According to DFT-LDA, Cl2Ti [P-3m1, no. 164] (at 0.5 GPa) has an electronic density of states near the Fermi level (within about 0.2 eV) of 0.664 states/eV per atom and a largest single-site spin moment (m_max) of 0.000 Bohr magnetons.